Computed values

TaAl2 (space group Pnma) by r²SCAN -> net magnetic moment 0.00 μB per atom
Ra3Sn2S7 (space group P21/c) by r2SCAN+rVV10 -> net magnetic moment 0.00 μB per atom